| formula | case | method | interatomic distance r between In and its 5th–6th closest O atoms [Å] | In–O stretching force constant for the 5th to 6th nearest O atoms [eV/Å²] |
|---|---|---|---|---|
| β-Ga2O3 | indium substituting for gallium (In_Ga), Ga_oct site, q = 0 | DFT (r2SCAN) | 2.20 | 4.4 |